{"compound": "p(2×2)-O/Ir(111) (0.25 ML, fcc hollow)", "system": "surface Ir atom (bonded to 9 Ir, and to N of the adsorbate; 1.0 Å below the adsorbate-free surface's top heavy atom; one of 2 alike) beside intact adsorbed Ti(NMe2)4, adsorbate coverage of 0.98 per nm²", "method": "r2SCAN ΔSCF on r2SCAN+rVV10 geometries", "remark": "its lab check passed, but had no case like this; partly dissociated, with a bond stretched by over 18%", "Ir 4f7/2 core-level binding energy relative to E_F (calibrated against one experimental peak) [eV]": 60.45, "ΔBE(Ir 4f7/2) vs. the substrate peak [eV]": -0.36, "ΔBE_initial(Ir 4f7/2) vs. substrate peak [eV]": -0.47, "final-state (screening) contribution to the Ir 4f7/2 binding energy shift from the substrate line [eV]": 0.11}